Calculated properties

Within PBE, the (010) surface of ordered Si0.5Ge0.5 [Amm2] (13.9 Å film, hydrogen-capped) is found to have a nucleus-to-nucleus film thickness excluding hydrogen atoms of 11.90 Å and a smallest separation between two non-hydrogen atoms of 2.364 Å.
Within PBE, the (001) surface of diamond cubic silicon (5.5 Å film, hydrogen-capped) is found to have a nucleus-to-nucleus film thickness excluding hydrogen atoms of 4.048 Å and a smallest separation between two non-hydrogen atoms of 2.355 Å.
The (11-20) surface of SnGe2 [P3m1] (4.2 Å film, hydrogen-capped) was studied in PBEsol, where its nucleus-to-nucleus film thickness excluding hydrogen atoms equals 2.207 Å and its smallest separation between two non-hydrogen atoms equals 2.429 Å.
Within LDA, the (10-10) surface of 2H-silicon carbide (8.0 Å film, hydrogen-capped) is found to have a nucleus-to-nucleus film thickness excluding hydrogen atoms of 6.131 Å and a smallest separation between two non-hydrogen atoms of 1.859 Å.
Within PBEsol, the (110) surface of gray tin (tin) (4.6 Å film, hydrogen-capped) is found to have a nucleus-to-nucleus film thickness excluding hydrogen atoms of 2.219 Å and a smallest separation between two non-hydrogen atoms of 2.789 Å.
Within PBE, the (110) surface of zinc-blende Sn0.5Ge0.5 (6.6 Å film, hydrogen-capped) is found to have a nucleus-to-nucleus film thickness excluding hydrogen atoms of 4.292 Å and a smallest separation between two non-hydrogen atoms of 2.660 Å.
The (11-20) surface of wurtzite SnC [P63mc] (8.9 Å film, hydrogen-capped) was studied in PBEsol, where its nucleus-to-nucleus film thickness excluding hydrogen atoms equals 7.094 Å and its smallest separation between two non-hydrogen atoms equals 2.158 Å.
Within PBEsol, the (11-20) surface of ordered Sn0.25Si0.75 [P3m1] (6.0 Å film, hydrogen-capped) is found to have a nucleus-to-nucleus film thickness excluding hydrogen atoms of 4.217 Å and a smallest separation between two non-hydrogen atoms of 2.352 Å.
The (11-20) surface of ordered Ge0.25Si0.75 [P3m1] (7.7 Å film, hydrogen-capped) was studied in PBEsol, where its nucleus-to-nucleus film thickness excluding hydrogen atoms equals 5.836 Å and its smallest separation between two non-hydrogen atoms equals 2.346 Å.
The (11-20) surface of R8 germanium (12.3 Å film, hydrogen-capped) was studied in PBEsol, where its nucleus-to-nucleus film thickness excluding hydrogen atoms equals 11.77 Å and its smallest separation between two non-hydrogen atoms equals 2.408 Å.
The (100) surface of Si3GeSn2 [I-4m2] (6.2 Å film, hydrogen-capped) was studied in PBEsol, where its nucleus-to-nucleus film thickness excluding hydrogen atoms equals 4.173 Å and its smallest separation between two non-hydrogen atoms equals 2.387 Å.
The (110) surface of C [Fd-3m] (8.8 Å film, hydrogen-capped) was studied in r2SCAN, where its nucleus-to-nucleus film thickness excluding hydrogen atoms equals 7.510 Å and its smallest separation between two non-hydrogen atoms equals 1.522 Å.
Within PBEsol, the (001) surface of ordered Sn0.25Ge0.75 [C2/m] (7.2 Å film, hydrogen-capped) is found to have a nucleus-to-nucleus film thickness excluding hydrogen atoms of 5.735 Å and a smallest separation between two non-hydrogen atoms of 2.462 Å.
Within r2SCAN, the (11-20) surface of SnGeSi [P3m1] (4.2 Å film, hydrogen-capped) is found to have a nucleus-to-nucleus film thickness excluding hydrogen atoms of 2.199 Å and a smallest separation between two non-hydrogen atoms of 2.380 Å.
The (100) surface of GeSi5 [Imm2] (5.8 Å film, hydrogen-capped) was studied in PBEsol, where its nucleus-to-nucleus film thickness excluding hydrogen atoms equals 3.874 Å and its smallest separation between two non-hydrogen atoms equals 2.344 Å.
Within PBE, the (11-20) surface of SnGe4Si [P3m1] (6.2 Å film, hydrogen-capped) is found to have a nucleus-to-nucleus film thickness excluding hydrogen atoms of 4.375 Å and a smallest separation between two non-hydrogen atoms of 2.409 Å.
Within PBEsol, the (100) surface of SnSi2Ge3 [I-4m2] (8.1 Å film, hydrogen-capped) is found to have a nucleus-to-nucleus film thickness excluding hydrogen atoms of 6.214 Å and a smallest separation between two non-hydrogen atoms of 2.388 Å.